DFT results

Crystal	System	Theory	Remark	Result
gas-phase reaction Si(CH3)3(N(CH3)2) + Si(O)(OSiH3)3 → Si(CH2)(CH3)2(N(CH3)2) + Si(OH)(OSiH3)3	second reactant: a molecular model of a non-bridging oxygen, which is an Si-O radical; surface modeled: silica	PBE0-D3(BJ)//ωB97X-D3(BJ)	not checked against measurements	activation enthalpy at 298 K (from separated reactants, doublet path) -38.7 kJ/mol
the gas-phase reaction SiMe3(NEt2) + NH3 → SiMe3(NH2) + HNEt2	-	CCSD(T)//PBE0-D3(BJ)	not checked against measurements; the barrier from the reactants' complex may be much higher	activation enthalpy at 298 K (one step, from separated reactants) 140.4 kJ/mol
gas-phase oxidative-addition pathway from RhCl3 + HCl to RhHCl4	-	r2SCAN-D4//ωB97X-D3(BJ)	the same calculation in ωB97M-V missed its lab check on activation energies; a ground state's spin is unsure	activation enthalpy at 298 K (from separated reactants, triplet path) 56.7 kJ/mol
gas-phase reaction Ti(NMe2)4 + H2 → TiH(NMe2)3 + HNMe2	-	CCSD(T)//PBE0-D3(BJ)	not checked against measurements	activation enthalpy at 298 K (one step, from separated reactants) 108.3 kJ/mol
the gas-phase ligand exchange MoH2Cp2 + SiH2Cl2 → MoHCp2Cl + SiH3Cl	-	ωB97M-V//ωB97X-D3(BJ)	not checked against measurements	activation enthalpy at 298 K (from separated reactants, singlet path) 130.2 kJ/mol
gas-phase reaction SiH3(NSi2H6) → SiH(NSi2H6) + H2	NSi2H6: disilylamido	ωB97M-V//PBE0-D3(BJ)	this method missed its lab check	activation enthalpy at 298 K (one step) 255.2 kJ/mol; Gibbs energy of activation at 298 K and 1 bar (one step) 252 kJ/mol; Gibbs energy of activation at 500 K and 1 bar (one step) 249 kJ/mol; Gibbs energy of activation at 700 K and 1 bar (one step) 247 kJ/mol
gas-phase reaction Cd(NEt2)2 → Cd(NHEt)(NEt2) + C2H4	-	PBE0-D3(BJ)	not checked against measurements; a lower saddle may have been missed	activation enthalpy at 298 K (one step) 240.4 kJ/mol; activation entropy at 298 K and 1 bar (one step) -1 J/(mol K)
protonolysis reaction MoBr<sub>4</sub>(g) + HI(g) → MoBr<sub>3</sub>I(g) + HBr(g)	-	ωB97M-V//ωB97X-D3(BJ)	this method missed its lab check on activation energies	activation enthalpy at 298 K (from separated reactants, triplet path) 55.1 kJ/mol
the gas-phase reaction Sc(tBu)3 → ScH(tBu)2 + Me2C=CH2	-	ωB97M(2)//PBE0-D3(BJ)	not checked against measurements; the saddle lies below the separated products	activation enthalpy at 298 K (one step) 71.7 kJ/mol
gas-phase reaction CrO2(OiPr)2 → CrO2H(OiPr) + Me2CO	-	CCSD(T)//PBE0-D3(BJ)	not checked against measurements	activation enthalpy at 298 K (one step) 178.5 kJ/mol
homogeneous gas reaction in which NbCl<sub>5</sub> and SiH<sub>2</sub>I<sub>2</sub> swap ligands to yield NbCl<sub>4</sub>I and SiH<sub>2</sub>ClI	-	CCSD(T)//ωB97X-D3(BJ)	not checked against measurements; its basis overbinds saddles with such heavy atoms, so the barrier is probably too low	activation enthalpy at 298 K (from separated reactants, singlet path) 60.5 kJ/mol
gas-phase reaction SiHMe(OEt)2 + HF → SiMeF(OEt)2 + H2	-	r2SCAN-D4//PBE0-D3(BJ)	not checked against measurements; the barrier from the reactants' complex may be much higher	activation enthalpy at 298 K (one step, from separated reactants) 75.6 kJ/mol
the gas-phase reaction SiH3(NHtBu) → SiH3(NH2) + Me2C=CH2	-	CCSD(T)//PBE0-D3(BJ)	not checked against measurements	activation enthalpy at 298 K (one step) 298.6 kJ/mol
gas-phase reaction HCOOH → H2O + CO	-	CCSD(T)//PBE0-D3(BJ)	the same calculation in ωB97M-V missed its lab check on main-group barriers	activation enthalpy at 298 K (one step) 279.4 kJ/mol
addition channel of the gas-phase MoO<sub>2</sub>F<sub>2</sub> + CH<sub>3</sub>OH reaction leading to MoO(CH<sub>3</sub>O)(OH)F<sub>2</sub>	-	PW6B95-D3(BJ)//ωB97X-D3(BJ)	not checked against measurements	activation enthalpy at 298 K (from separated reactants, singlet path) 44.6 kJ/mol
the gas-phase reaction WCl6 + NH3 → WCl5(NH2) + HCl	-	CCSD(T)//PBE0-D3(BJ)	not checked against measurements; the barrier from the reactants' complex may be much higher	activation enthalpy at 298 K (one step, from separated reactants) 74.6 kJ/mol
gas-phase reaction RhCp(chd) + H2 → RhH(chd) + CpH	chd: 1,3-cyclohexadiene	ωB97M(2)//PBE0-D3(BJ)	not checked against measurements; the saddle lies below the separated products; oxidative addition wasn't searched	activation enthalpy at 298 K (one step, from separated reactants) 187.3 kJ/mol
gas-phase reaction Al(CH3CH(CH3)O)(CH3)2 + Si(NH2)(OSiH3)3 → Al(NHSi(OSiH3)3)(CH3CH(CH3)O)(CH3) + CH4	second reactant: a molecular model of an amino group on oxide; surface modeled: silicon oxynitride	PBE0-D3(BJ)//ωB97X-D3(BJ)	not checked against measurements	activation enthalpy at 298 K (from separated reactants, singlet path) -17.2 kJ/mol
gas-phase reaction Al(N(CH3)2)2(CH3O) → AlH(N(CH3)2)(CH3O) + CH3NCH2	-	r2SCAN+rVV10//PBE0-D3(BJ)	the same calculation in ωB97M-V missed its lab check on main-group barriers; the saddle lies below the separated products	activation enthalpy at 298 K (one step) 159.4 kJ/mol
the gas-phase ligand exchange TiI4 + SiH2Cl2 → TiHI3 + SiHCl2I	-	PBE0-D3(BJ)//ωB97X-D3(BJ)	not checked against measurements; the saddle lies below the separated products	activation enthalpy at 298 K (from separated reactants, singlet path) 91.9 kJ/mol
the gas-phase reaction SiHMe(OEt)2 + NH3 → SiH(NH2)(OEt)2 + CH4	-	r2SCAN-D4//PBE0-D3(BJ)	not checked against measurements; the barrier from the reactants' complex may be much higher	activation enthalpy at 298 K (one step, from separated reactants) 178.2 kJ/mol
gas-phase reaction CH3CH(CH3)CHC(CH3)CH3 → Hdmpd + H2	Hdmpd: 2,4-dimethyl-1,3-pentadiene	ωB97M(2)//PBE0-D3(BJ)	the same calculation in ωB97M-V missed its lab check on main-group barriers	activation enthalpy at 298 K (one step) 276.7 kJ/mol
the gas-phase protolysis WOCl4 + HCOOH → WO(HCOO)Cl3 + HCl	-	PW6B95-D3(BJ)//ωB97X-D3(BJ)	the same calculation in ωB97M-V missed its lab check on activation energies; the saddle lies below the separated products	activation enthalpy at 298 K (from separated reactants, singlet path) -6.5 kJ/mol
protonolysis reaction Zn(C<sub>2</sub>H<sub>5</sub>)<sub>2</sub>(g) + HI(g) → Zn(C<sub>2</sub>H<sub>5</sub>)I(g) + C<sub>2</sub>H<sub>6</sub>(g)	-	PW6B95-D3(BJ)//ωB97X-D3(BJ)	the same calculation in ωB97M-V missed its lab check on activation energies	activation enthalpy at 298 K (from separated reactants, singlet path) 12.5 kJ/mol